Calculated properties

Compound; Symmetry; Theory; Vibrational free energy at 200 K [meV/atom]
ZnSnSbAs; R3m; r2SCAN+rVV10; -6